First-principles data

GeCSi6 (010) (Cm, no. 8), d_slab = 9.3 Å by PBEsol -> D(E) averaged from about 0.2 eV below to about 0.2 eV above EF 0.266 states/eV per atom